Crystal; Symmetry; Functional; Volume [Å³/atom]
KNaZn2Bi2; P4mm; DFT-PBEsol; 28